HfCl4 adsorbed on a full inhibitor layer of benzenethiol (bound by PhSH → C6H5* + S* + ½ H2; 1.9 per nm²), less one molecule per cell, on bare ruthenium(0001) (simulation cell cross-section 1.57 nm²) was studied in r²SCAN+rVV10 (remark: not checked against measurements), where its adsorption energy for molecular (undissociated) adsorption, negative if favorable equals -2.83 eV. HfCl4 adsorbed on (101) face of α-cristobalite (SiO2) bearing 4.9 single silanol groups per square nanometer (simulation cell cross-section 1.63 nm²) was studied in HSE06-D3(BJ)//r²SCAN+rVV10 (remark: not checked against measurements), where its adsorption energy for molecular (undissociated) adsorption, negative if favorable equals -1.22 eV. Within ωB97M-V//r²SCAN+rVV10, Mo(CO)6 adsorbed on a full inhibitor layer of butylamine (bound by BuNH2 → C4H11N*; 1.7 per nm²), less one molecule per cell, on a-Si3N4 with 4.3 NH2/nm² and 4.3 NH/nm² (simulation cell cross-section 1.16 nm²) (remark: not checked against measurements; one patch of a glass that a learned potential made; the slab has a lower form) is found to have an adsorption energy for molecular (undissociated) adsorption, negative if favorable of -0.67 eV. MoO2Cl2 adsorbed on a full inhibitor layer of hexafluoroacetylacetone (enol) (bound by Hhfac → C5HO2F6* + ½ H2; 2.6 per nm²) on bare Mo(110) (1.54 nm² cell) was studied in optB88-vdW//r²SCAN+rVV10 (remark: not checked against measurements; it binds more strongly between the inhibitors), where its adsorption energy for molecular (undissociated) adsorption, negative if favorable equals -0.45 eV. HfCl4 adsorbed on a full inhibitor layer of 1-octanethiol (bound by OctSH → C8H17S* + ½ H2; 6.1 per nm²) on bare copper(111) (simulation cell cross-section 1.48 nm²) was studied in rev-vdW-DF2//r²SCAN+rVV10 (remark: not checked against measurements), where its adsorption energy for molecular (undissociated) adsorption, negative if favorable equals -0.29 eV. Trichloro(propyl)silane adsorbed on amorphous Al2O3 with 7.2 OH/nm² (simulation cell cross-section 1.11 nm²) was studied in HSE06-D3(BJ)//r²SCAN+rVV10 (remark: not checked against measurements; includes a surface proton's move; one patch of a glass that a learned potential made; the slab has a lower form), where its adsorption energy for molecular (undissociated) adsorption, negative if favorable equals -1.08 eV. Within optB88-vdW//r²SCAN+rVV10, tetrakis(dimethylamido)hafnium adsorbed on a full inhibitor layer of bis(dimethylamino)dimethylsilane (bound by SiMe2(NMe2)2 + H* → SiC4H12N* + C2H7N; 1.4 per nm²) on Cu2O(100) with 5.6 bridging OH per nm² (a model of copper's native oxide) (1.43 nm² cell) (remark: not checked against measurements) is found to have an adsorption energy for molecular (undissociated) adsorption, negative if favorable of -1.13 eV. Within r²SCAN+rVV10, HfCl4 adsorbed on a full inhibitor layer of pyrrole (bound by pyrrole + OH* → C4H4N* + H2O; 3.3 per nm²), less one molecule per cell, on amorphous HfO2 with 6.7 OH/nm² (simulation cell cross-section 1.19 nm²) (remark: not checked against measurements; includes a rearrangement of the surface; one patch of a glass that a learned potential made) is found to have an adsorption energy for molecular (undissociated) adsorption, negative if favorable of -2.25 eV. Tetraisopropoxohafnium adsorbed on a full inhibitor layer of acetic acid (bound by AcOH → C2H3O2* + ½ H2; 7.4 per nm²), less one molecule per cell, on bare tungsten(110) (simulation cell cross-section 1.48 nm²) was studied in r²SCAN+rVV10 (remark: not checked against measurements), where its adsorption energy for molecular (undissociated) adsorption, negative if favorable equals -0.76 eV. Tricarbonyl(2,3-dimethylbutadiene)ruthenium adsorbed on a full inhibitor layer of trimethoxy(propyl)silane (bound by Si(nPr)(OMe)3 → SiC5H13O2* + CH3O*; 1.7 per nm²), less one molecule per cell, on clean (100) surface of TiN (simulation cell cross-section 1.78 nm²) was studied in optB88-vdW//r²SCAN+rVV10 (remark: not checked against measurements), where its adsorption energy for molecular (undissociated) adsorption, negative if favorable equals -1.58 eV. Within rev-vdW-DF2//r²SCAN+rVV10, Hf(NO3)4 adsorbed on AlN(0001), with NH2 on three in four of the top Al atoms and NH3 on the rest (1.00 nm² cell) (remark: not checked against measurements; the adsorbed molecule has a nearly broken bond; the polar slab has an unscreened field) is found to have an adsorption energy for molecular (undissociated) adsorption, negative if favorable of -0.56 eV.